Relaxed structures from a DFT study of As on Ga's site at the perfect screw dislocation in GaAs (F-43m)

They can include metastable forms and reference structures, such as a clean host or a free molecule. Learned potentials proposed many of the starting structures, and made any amorphous part.

The defect in the dipole's cell (As289Ga287, charge +1, net moment 1 μB), relaxed in r2SCAN:
576
Lattice="21.2493 -19.6576 2.0034 20.655 19.6576 -2.0062 0 0 16.0337" pbc="T T T"
Ga 30.107 10.232 -0.972
As 13.841 9.347 -0.755
As 27.777 9.461 -0.754
Ga 13.837 6.892 -0.681
As 25.461 6.187 -0.561
Ga 16.154 10.18 -0.601
Ga 23.121 10.264 -0.567
As 16.154 12.635 -0.566
Ga 25.429 13.56 -0.592
As 18.508 6.125 -0.507
Ga 20.815 6.969 -0.489
As 20.809 9.422 -0.531
As 23.114 12.719 -0.507
Ga 18.462 13.476 -0.475
Ga 18.536 3.673 -0.364
As 18.44 15.93 -0.329
Ga 20.739 16.785 -0.296
Ga 40.725 0.401 0.023
As 20.659 19.233 -0.032
Ga 5.79 0.482 0.112
As 25.721 -3.632 0.388
Ga 14.124 -2.956 0.381
As 30.031 0.594 0.431
As 5.689 2.922 0.385
Ga 36.004 3.619 0.437
Ga 28.06 -2.843 0.496
As 33.696 2.744 0.631
Ga 8.004 3.694 0.62
As 11.855 -3.884 0.692
As 8.01 6.161 0.732
As 30.408 -6.94 0.83
Ga 11.813 -6.299 0.772
Ga 31.289 6.954 0.909
As 10.336 9.4 0.978
As 31.292 9.41 0.982
As 9.461 -6.972 1.12
Ga 10.33 6.938 1.06
Ga 32.714 -6.134 1.184
As 28.938 6.263 1.226
Ga 12.666 10.175 1.201
As 32.697 -3.642 1.258
As 12.727 2.783 1.328
Ga 26.612 10.283 1.292
Ga 28.894 3.85 1.355
As 15.017 6.09 1.368
As 17.324 9.378 1.421
As 24.293 9.458 1.422
As 26.616 12.742 1.363
Ga 14.984 13.446 1.425
Ga 7.042 -2.768 1.528
Ga 15.029 3.633 1.516
As 21.985 6.159 1.524
Ga 17.329 6.923 1.473
Ga 24.293 7.005 1.452
Ga 19.635 10.218 1.474
As 19.627 12.672 1.523
Ga 21.935 13.516 1.522
As 4.741 -3.639 1.585
Ga 35.034 -2.927 1.582
As 26.63 2.921 1.595
As 10.713 -0.57 1.659
As 19.706 2.852 1.677
Ga 22.003 3.706 1.663
As 21.902 15.967 1.679
As 34.911 -0.482 1.938
Ga 12.947 0.368 1.916
Ga 26.602 0.468 1.901
As 17.503 -0.453 2.02
As 24.348 -0.398 1.975
Ga 2.283 0.438 2.004
Ga 19.793 0.405 1.963
Ga 37.234 0.377 2.017
As 6.959 -0.334 2.095
As 20.008 -16.807 2.293
Ga 22.312 -15.953 2.308
As 22.201 -3.69 2.286
Ga 17.571 -2.904 2.272
Ga 24.501 -2.84 2.327
As 22.286 -13.499 2.444
As 19.926 -6.986 2.441
Ga 22.237 -6.145 2.444
As 15.271 -3.753 2.402
As 37.18 2.817 2.393
Ga 4.535 3.729 2.407
Ga 17.634 -12.739 2.492
Ga 24.598 -12.663 2.517
As 17.623 -10.283 2.543
As 24.595 -10.204 2.547
Ga 19.938 -9.443 2.491
Ga 15.282 -6.207 2.538
As 15.316 -13.579 2.594
As 26.912 -6.905 2.606
As 29.273 -3.636 2.63
Ga 10.613 -2.915 2.612
Ga 26.908 -9.365 2.678
As 9.176 3.011 2.721
Ga 32.519 3.664 2.747
Ga 12.968 -9.479 2.758
As 12.97 -7.03 2.772
Ga 29.245 -6.117 2.784
As 32.48 6.119 2.844
Ga 30.112 10.251 3.04
Ga 9.077 0.606 3.067
As 11.523 6.106 3.133
As 33.92 -7.028 3.184
Ga 8.289 -6.099 3.188
Ga 11.525 3.638 3.227
Ga 31.578 -2.935 3.334
Ga 29.907 0.715 3.313
As 30.142 3.094 3.293
Ga 13.841 6.913 3.33
Ga 27.766 7.028 3.284
As 13.834 9.373 3.255
As 27.78 9.476 3.271
As 8.316 -3.63 3.362
Ga 16.153 10.186 3.408
Ga 23.117 10.257 3.443
As 16.149 12.642 3.441
Ga 25.426 13.55 3.409
As 18.501 6.114 3.502
As 25.457 6.198 3.453
Ga 20.81 6.961 3.52
As 20.805 9.415 3.478
As 23.112 12.711 3.5
Ga 18.459 13.481 3.535
As 36.226 -3.757 3.563
Ga 3.546 -2.833 3.648
As 16.216 2.811 3.583
Ga 18.524 3.659 3.647
Ga 25.456 3.749 3.587
Ga 38.528 -2.907 3.695
As 23.167 2.892 3.69
As 18.433 15.936 3.683
Ga 20.733 16.79 3.717
As 27.818 -0.365 3.914
As 38.464 -0.456 3.955
As 3.388 -0.395 3.99
As 20.955 -0.424 3.99
Ga 16.264 0.373 3.964
Ga 23.226 0.445 3.96
Ga 40.756 0.402 4.006
As 20.646 19.238 3.995
As 13.938 -0.483 4.067
Ga 5.655 0.438 4.075
Ga 33.922 0.391 4.066
As 23.481 -16.772 4.288
Ga 18.837 -15.996 4.331
As 18.738 -3.727 4.291
Ga 21.035 -2.873 4.261
As 31.695 -0.589 4.334
Ga 18.764 -6.18 4.439
As 25.685 -3.645 4.396
Ga 14.08 -2.927 4.387
As 5.71 2.905 4.395
As 18.805 -13.541 4.475
As 25.762 -13.475 4.528
Ga 21.118 -12.698 4.458
As 21.106 -10.241 4.498
Ga 23.421 -9.403 4.534
As 16.455 -7.02 4.527
As 23.41 -6.944 4.475
Ga 27.997 -2.818 4.482
Ga 36.001 3.64 4.46
Ga 14.156 -12.754 4.645
Ga 16.462 -9.473 4.564
Ga 25.724 -6.109 4.567
Ga 28.076 -12.658 4.698
As 14.149 -10.306 4.713
As 28.077 -10.205 4.704
As 11.746 -3.663 4.678
As 33.69 2.795 4.654
Ga 7.998 3.83 4.68
As 30.414 -6.976 4.849
Ga 11.761 -6.147 4.773
As 7.987 6.252 4.756
Ga 30.404 -9.433 4.933
Ga 31.284 6.953 4.917
As 10.34 9.406 4.99
As 31.289 9.409 4.988
As 9.452 -6.945 5.136
Ga 10.334 6.949 5.067
Ga 32.767 -6.305 5.186
As 28.952 6.2 5.248
Ga 12.669 10.17 5.241
As 32.812 -3.884 5.257
Ga 26.599 10.296 5.304
As 12.721 2.734 5.368
Ga 28.921 3.753 5.393
As 15.01 6.075 5.377
As 17.322 9.375 5.428
As 24.288 9.455 5.433
As 26.6 12.745 5.377
Ga 14.987 13.439 5.444
Ga 7.061 -2.81 5.503
Ga 15.027 3.61 5.535
As 21.98 6.16 5.534
Ga 17.325 6.917 5.482
Ga 24.286 7.002 5.466
Ga 19.635 10.218 5.482
As 19.629 12.674 5.53
Ga 21.941 13.52 5.529
As 4.747 -3.655 5.585
Ga 35.084 -2.958 5.583
As 26.622 2.932 5.596
Ga 9.041 0.554 5.674
As 19.703 2.852 5.686
Ga 21.999 3.709 5.675
As 21.912 15.975 5.684
As 35.14 -0.508 5.941
Ga 19.777 0.403 5.943
Ga 26.666 0.494 5.896
As 17.498 -0.461 5.969
As 6.832 -0.39 6.027
As 24.391 -0.387 5.988
Ga 37.386 0.376 6.022
Ga 12.854 0.329 6.132
Ga 2.284 0.437 6.051
As 20.012 -16.809 6.299
Ga 22.314 -15.961 6.312
As 22.201 -3.686 6.302
Ga 17.561 -2.908 6.268
Ga 24.5 -2.831 6.345
As 15.263 -3.76 6.383
As 37.2 2.811 6.393
Ga 4.533 3.727 6.39
As 22.288 -13.506 6.451
Ga 17.637 -12.731 6.505
Ga 24.599 -12.667 6.527
Ga 19.939 -9.439 6.504
As 19.926 -6.983 6.455
Ga 15.28 -6.213 6.533
Ga 22.236 -6.143 6.457
As 15.321 -13.563 6.615
As 17.626 -10.276 6.557
As 24.588 -10.213 6.554
As 26.897 -6.937 6.607
As 29.223 -3.671 6.596
Ga 12.965 -9.477 6.734
Ga 26.906 -9.396 6.681
As 12.962 -7.025 6.72
As 9.171 2.868 6.654
Ga 29.219 -6.134 6.781
Ga 10.612 -3.015 6.826
Ga 32.437 3.655 6.789
As 31.643 -0.598 6.908
As 32.463 6.114 6.855
Ga 30.107 10.24 7.05
Ga 31.565 -3.033 7.139
As 10.699 -0.59 7.083
As 11.507 6.101 7.138
As 33.923 -7.04 7.247
Ga 8.269 -6.106 7.21
Ga 11.48 3.639 7.204
As 30.117 2.903 7.326
Ga 13.837 6.892 7.34
Ga 27.759 7.038 7.268
As 13.839 9.348 7.271
As 27.774 9.478 7.268
As 8.274 -3.65 7.403
Ga 16.154 10.178 7.418
Ga 25.43 13.558 7.429
As 18.508 6.125 7.513
As 25.458 6.19 7.459
Ga 20.816 6.968 7.532
As 20.809 9.422 7.489
Ga 23.121 10.266 7.453
As 16.152 12.634 7.455
As 23.114 12.72 7.513
Ga 18.461 13.476 7.544
As 36.227 -3.765 7.593
As 16.24 2.817 7.601
Ga 25.466 3.739 7.612
Ga 38.524 -2.911 7.714
Ga 3.562 -2.827 7.652
As 23.167 2.891 7.697
Ga 18.536 3.673 7.658
As 18.438 15.93 7.694
Ga 20.738 16.784 7.724
As 27.752 -0.403 7.941
Ga 33.809 0.327 7.864
As 38.464 -0.464 8.014
As 3.486 -0.383 8.009
As 20.92 -0.421 7.993
Ga 16.432 0.381 7.972
Ga 23.205 0.442 7.951
Ga 40.742 0.401 8.04
As 20.656 19.233 7.994
As 14.191 -0.504 8.057
Ga 5.79 0.481 8.131
Ga 29.946 0.582 8.23
As 23.476 -16.77 8.302
Ga 18.845 -15.989 8.34
As 18.721 -3.722 8.298
Ga 21.02 -2.87 8.267
Ga 18.753 -6.177 8.448
As 25.687 -3.665 8.4
Ga 14.126 -2.954 8.399
As 5.689 2.921 8.403
Ga 35.984 3.609 8.449
As 18.811 -13.538 8.482
As 25.764 -13.476 8.54
Ga 21.122 -12.698 8.464
As 21.108 -10.244 8.506
Ga 23.42 -9.408 8.544
As 16.441 -7.014 8.538
As 23.407 -6.953 8.484
Ga 27.997 -2.826 8.486
Ga 16.451 -9.47 8.575
Ga 25.72 -6.121 8.571
As 33.672 2.733 8.621
Ga 8.004 3.695 8.638
Ga 14.137 -12.741 8.656
Ga 28.071 -12.638 8.743
As 14.128 -10.281 8.722
As 28.075 -10.189 8.73
As 11.857 -3.881 8.71
Ga 11.814 -6.296 8.79
As 8.009 6.161 8.751
Ga 30.408 -9.423 8.944
As 30.405 -6.961 8.85
Ga 31.288 6.963 8.926
As 10.335 9.402 8.999
As 31.294 9.417 9.002
As 9.462 -6.965 9.138
Ga 10.329 6.939 9.079
Ga 32.722 -6.182 9.19
As 32.725 -3.713 9.245
As 28.941 6.261 9.239
Ga 12.662 10.184 9.228
As 12.727 2.784 9.347
Ga 28.944 3.844 9.317
Ga 26.615 10.281 9.32
As 15.016 6.093 9.39
As 17.322 9.38 9.441
As 24.294 9.46 9.442
As 26.618 12.741 9.386
Ga 14.976 13.451 9.443
Ga 7.042 -2.768 9.547
Ga 15.029 3.635 9.537
As 21.988 6.159 9.545
Ga 17.329 6.925 9.492
Ga 24.295 7.007 9.47
Ga 19.634 10.22 9.493
As 19.624 12.674 9.543
Ga 21.933 13.516 9.541
As 4.741 -3.641 9.605
Ga 35.043 -2.934 9.583
As 26.661 2.907 9.591
As 10.714 -0.569 9.677
As 19.709 2.852 9.699
Ga 22.006 3.704 9.686
As 21.899 15.968 9.699
As 34.917 -0.492 9.906
Ga 12.948 0.369 9.934
Ga 26.6 0.438 9.904
As 17.507 -0.453 10.045
As 24.337 -0.399 9.996
Ga 2.28 0.437 10.026
Ga 19.798 0.406 9.995
Ga 37.234 0.369 10.013
As 6.959 -0.334 10.114
As 20.011 -16.808 10.311
Ga 22.314 -15.954 10.326
As 22.194 -3.694 10.303
Ga 17.573 -2.904 10.293
Ga 24.492 -2.84 10.34
As 15.273 -3.752 10.421
As 37.17 2.809 10.402
Ga 4.536 3.73 10.425
As 22.285 -13.501 10.462
Ga 17.629 -12.744 10.509
Ga 24.596 -12.666 10.535
Ga 19.935 -9.446 10.509
As 19.922 -6.99 10.459
Ga 22.231 -6.147 10.462
As 15.311 -13.585 10.608
As 17.621 -10.286 10.56
As 24.591 -10.208 10.564
As 26.906 -6.915 10.617
Ga 15.283 -6.205 10.557
As 29.259 -3.645 10.601
Ga 10.614 -2.914 10.63
Ga 26.904 -9.369 10.694
As 9.176 3.012 10.739
Ga 12.97 -9.474 10.777
As 12.972 -7.026 10.791
Ga 29.232 -6.109 10.789
Ga 30.051 0.599 10.78
Ga 32.482 3.643 10.756
As 32.48 6.104 10.852
Ga 9.077 0.607 11.085
Ga 30.113 10.247 11.06
As 33.91 -7.018 11.219
Ga 8.29 -6.099 11.208
As 30.14 2.983 11.249
Ga 11.524 3.641 11.246
As 11.522 6.109 11.151
Ga 31.576 -2.928 11.25
Ga 27.783 7.001 11.304
As 13.83 9.383 11.28
As 27.787 9.458 11.296
As 8.317 -3.63 11.381
Ga 13.839 6.92 11.35
Ga 16.15 10.193 11.426
Ga 25.426 13.55 11.428
As 18.501 6.114 11.519
As 25.465 6.194 11.467
Ga 20.81 6.961 11.536
As 20.805 9.416 11.495
Ga 23.117 10.257 11.461
As 16.142 12.649 11.461
As 23.112 12.711 11.518
As 36.213 -3.752 11.584
As 16.216 2.811 11.601
Ga 25.479 3.744 11.567
Ga 18.453 13.485 11.553
Ga 38.515 -2.905 11.714
Ga 3.544 -2.834 11.668
As 23.185 2.89 11.707
Ga 18.525 3.659 11.666
As 18.423 15.94 11.703
Ga 20.725 16.791 11.736
As 27.948 -0.333 11.852
As 38.436 -0.455 11.978
As 3.387 -0.395 12.01
As 20.976 -0.422 12.022
Ga 33.875 0.333 12.036
Ga 16.264 0.372 11.985
Ga 23.256 0.442 11.991
Ga 40.735 0.4 12.027
As 20.634 19.239 12.014
As 31.658 -0.623 12.065
As 13.938 -0.484 12.086
Ga 5.654 0.438 12.094
As 23.481 -16.772 12.307
Ga 18.828 -15.999 12.346
As 18.743 -3.726 12.311
Ga 21.042 -2.872 12.282
As 25.701 -3.639 12.398
Ga 14.08 -2.928 12.406
Ga 28.003 -2.765 12.441
As 5.711 2.907 12.412
As 18.802 -13.543 12.492
As 25.763 -13.474 12.546
Ga 21.115 -12.698 12.475
As 21.106 -10.241 12.515
As 16.457 -7.022 12.546
As 23.413 -6.942 12.49
Ga 18.766 -6.18 12.458
Ga 35.988 3.625 12.472
Ga 16.461 -9.475 12.581
Ga 23.421 -9.401 12.551
Ga 25.728 -6.1 12.576
As 33.682 2.757 12.642
Ga 14.151 -12.76 12.658
Ga 28.076 -12.653 12.716
As 14.149 -10.311 12.73
As 28.078 -10.199 12.721
As 11.747 -3.664 12.696
Ga 7.998 3.833 12.697
Ga 11.761 -6.148 12.791
As 7.989 6.255 12.773
Ga 30.403 -9.416 12.949
As 30.411 -6.958 12.86
Ga 31.288 6.932 12.921
As 10.338 9.417 13.005
As 31.29 9.393 13.005
Ga 10.334 6.957 13.084
As 9.453 -6.948 13.156
Ga 32.752 -6.247 13.214
As 32.767 -3.819 13.27
Ga 28.949 3.656 13.331
As 28.975 6.134 13.271
Ga 12.662 10.194 13.261
Ga 26.602 10.289 13.319
As 12.72 2.733 13.384
As 15.01 6.075 13.392
As 17.321 9.377 13.443
As 24.29 9.451 13.449
As 26.601 12.739 13.394
Ga 7.062 -2.811 13.52
As 21.982 6.16 13.55
Ga 17.324 6.918 13.498
Ga 24.29 6.997 13.476
Ga 19.634 10.219 13.498
As 19.628 12.675 13.545
Ga 14.979 13.451 13.464
Ga 21.94 13.521 13.545
As 4.747 -3.656 13.603
Ga 35.053 -2.952 13.601
As 26.633 2.937 13.598
Ga 15.026 3.61 13.551
Ga 9.041 0.554 13.69
As 19.708 2.851 13.701
Ga 22.007 3.708 13.682
As 21.911 15.976 13.698
Ga 26.781 0.509 13.814
As 17.502 -0.462 13.987
As 35.069 -0.506 13.973
As 6.833 -0.39 14.043
As 24.482 -0.378 14.016
Ga 19.782 0.402 13.962
Ga 37.332 0.366 14.045
Ga 12.85 0.328 14.149
Ga 2.276 0.438 14.068
As 20.006 -16.809 14.314
Ga 22.31 -15.96 14.328
As 22.222 -3.679 14.321
Ga 17.563 -2.909 14.285
As 15.264 -3.763 14.401
Ga 24.528 -2.825 14.35
As 37.192 2.807 14.408
Ga 4.532 3.729 14.406
As 22.289 -13.504 14.468
Ga 17.632 -12.736 14.522
Ga 24.6 -12.662 14.544
Ga 19.941 -9.437 14.521
As 19.933 -6.98 14.473
Ga 22.246 -6.136 14.474
As 15.315 -13.575 14.628
As 17.626 -10.279 14.574
As 24.593 -10.205 14.57
As 26.909 -6.918 14.62
Ga 15.279 -6.216 14.55
As 29.234 -3.63 14.591
Ga 12.963 -9.486 14.75
Ga 26.911 -9.381 14.697
As 12.961 -7.032 14.738
As 9.171 2.868 14.67
Ga 29.229 -6.099 14.791
Ga 10.611 -3.017 14.842
Ga 32.499 3.605 14.786
As 31.618 -0.443 14.918
As 32.447 6.079 14.87
As 10.697 -0.592 15.1
Ga 8.268 -6.108 15.227
Ga 31.546 -2.906 15.169
Ga 11.479 3.639 15.22
As 11.507 6.102 15.152
As 33.909 -7.007 15.27
Ga 27.769 7.015 15.269
As 8.273 -3.652 15.42
As 30.112 2.892 15.427
As 36.208 -3.754 15.613
As 16.24 2.815 15.614
Ga 25.467 3.738 15.615
Ga 38.509 -2.908 15.735
Ga 3.561 -2.825 15.667
As 23.171 2.89 15.709
As 38.439 -0.461 16.034
As 3.485 -0.382 16.021
As 20.941 -0.419 16.004
As 27.836 -0.371 15.989
Ga 33.767 0.328 15.957
Ga 16.427 0.38 15.984
Ga 23.235 0.442 15.952
As 14.188 -0.506 16.071
As 23.474 -16.768 16.317
As 18.727 -3.721 16.314
Ga 21.028 -2.869 16.281
Ga 18.839 -15.992 16.355
As 18.811 -13.538 16.499
Ga 21.123 -12.695 16.48
As 21.114 -10.238 16.523
As 23.423 -6.937 16.501
Ga 18.754 -6.178 16.464
As 25.766 -13.472 16.556
Ga 16.447 -9.478 16.591
Ga 23.429 -9.397 16.56
As 16.441 -7.019 16.554
Ga 25.741 -6.102 16.586
Ga 14.132 -12.762 16.671
As 14.121 -10.296 16.738
As 28.078 -10.18 16.746
Ga 28.073 -12.632 16.759
Ga 30.411 -9.41 16.96
